## Cu3Au-type TiPt₃, +1.2% biaxial strain in the (001) plane
AM05 results
lowest zone-center optical phonon frequency (negative if imaginary): 100.4 cm⁻¹

## ordered ZnIn₀.₅Al₁.₅O₄ (R3̄m)
DFT-PBEsol results
lowest zone-center optical phonon frequency (negative if imaginary): 134.4 cm⁻¹
average high-frequency dielectric constant: 3.777
long-wavelength index of refraction (isotropic average): 1.943
double refraction (ne − no): 0.086

## rock salt AlN, -3% biaxial strain in the (001) plane, other dimensions held
MEAM (force field) results
lowest zone-center optical phonon frequency (negative if imaginary): 401.6 cm⁻¹

## Te-I
DFT (LDA) results
lowest zone-center optical phonon frequency (negative if imaginary): 79.90 cm⁻¹